Simulation summary

Crystal & Space group & Method & Computed E$_{g}$,dir − E$_{g}$,fund (OT hybrid functional) [eV] \\
\hline
Na2GeTeO6 & R3 & an optimally tuned hybrid (PBE-based, with a spin-orbit correction) & 0.13 \\
smithsonite (ZnCO3) & R-3c & an optimally tuned hybrid (PBE-based, with a spin-orbit correction) & 0.97 \\
rhombohedral BiI3 & R-3 & an optimally tuned hybrid (PBE-based, with a spin-orbit correction) & 0.09 \\
CdSb$_{2}$O$_{6}$ & P-31m & an optimally tuned hybrid (PBE-based, with a spin-orbit correction) & 0.32 \\
Sr$_{2}$ZnO$_{2}$Cl$_{2}$ & I4/mmm & an optimally tuned hybrid (PBE-based, with a spin-orbit correction) & 1.74 \\
NaInSi$_{2}$O$_{6}$ & C2/c & an optimally tuned hybrid (PBE-based, with a spin-orbit correction) & 0.14 \\
BiCdO$_{2}$I & Amm2 & an optimally tuned hybrid (PBE-based, with a spin-orbit correction) & 0.16 \\
NaLaBe4N4 & I422 & an optimally tuned hybrid (PBE-based, with a spin-orbit correction) & 0.07 \\